{"formula": "tetragonal ordered Zr0.5Ti0.5O2", "sg": "P-4m2, tetragonal", "xc": "PET-OMat-S (machine-learned potential)", "wavenumber of the lowest-lying optical phonon at the Brillouin zone centre (negative if imaginary) [cm-1]": -140.8}
{"formula": "orthorhombic Ge2Si", "sg": "Imm2, orthorhombic", "case": "at 2 GPa", "xc": "PET-MAD-S 1.6 (machine-learned potential)", "wavenumber of the lowest-lying optical phonon at the Brillouin zone centre (negative if imaginary) [cm-1]": 89.39}
{"formula": "monoclinic AlTaN2O", "sg": "C2/m, monoclinic", "xc": "SevenNet-l3i5 (machine-learned potential)", "wavenumber of the lowest-lying optical phonon at the Brillouin zone centre (negative if imaginary) [cm-1]": -66.85}
{"formula": "trigonal CdZnSeTe", "sg": "P3m1, trigonal", "case": "-0.8% uniaxial strain along [11-20]", "xc": "PBEsol", "wavenumber of the lowest-lying optical phonon at the Brillouin zone centre (negative if imaginary) [cm-1]": 37.92}
{"formula": "Li2CuAl3O6", "sg": "C2/m", "xc": "SevenNet-l3i5 (machine-learned potential)", "wavenumber of the lowest-lying optical phonon at the Brillouin zone centre (negative if imaginary) [cm-1]": -139.3}
{"formula": "fluorite CaF2", "case": "-1% biaxial strain in the (001) plane", "xc": "PBEsol", "wavenumber of the lowest-lying optical phonon at the Brillouin zone centre (negative if imaginary) [cm-1]": 263.3}
{"formula": "Sc5AlN6", "sg": "C2/m", "xc": "PET-MAD-S 1.6+D3(BJ) (machine-learned potential)", "wavenumber of the lowest-lying optical phonon at the Brillouin zone centre (negative if imaginary) [cm-1]": 185.4}
{"formula": "theta-TaN", "sg": "P-6m2, hexagonal", "xc": "optB88-vdW", "wavenumber of the lowest-lying optical phonon at the Brillouin zone centre (negative if imaginary) [cm-1]": 513.0}
{"formula": "cubic FePtNiGa", "sg": "F-43m, cubic", "xc": "MACE-MPA-0 (machine-learned potential)", "wavenumber of the lowest-lying optical phonon at the Brillouin zone centre (negative if imaginary) [cm-1]": 107.3}
{"formula": "orthorhombic ordered Sn0.75Si0.25O2", "sg": "Cmmm, orthorhombic", "xc": "PBE", "wavenumber of the lowest-lying optical phonon at the Brillouin zone centre (negative if imaginary) [cm-1]": 123.5}
{"formula": "zinc blende CdS", "sg": "F-43m, cubic", "case": "+3% biaxial strain in the (111) plane, other dimensions held", "xc": "PBE", "wavenumber of the lowest-lying optical phonon at the Brillouin zone centre (negative if imaginary) [cm-1]": 189.7}
{"formula": "MoSi2-type Cr2Al", "xc": "PBE", "wavenumber of the lowest-lying optical phonon at the Brillouin zone centre (negative if imaginary) [cm-1]": 212.5}